[Pt(SO4)2(H2O)2]²⁻ dianion in the aqueous phase, square planar, singlet, ligand bound by 2 sulfuryl O; ligand, in any protonation state: sulfate by B3LYP-D4/C-PCM with 12 explicit outer waters => mean Pt–ligand bond length via the sulfuryl O donors 2.036 angstrom, Pt–water bond distance (avg.) 2.050 angstrom, count of donated hydrogen bonds to outer-sphere water 2, number of hydrogen bonds donated to the solute by outer-shell water molecules 10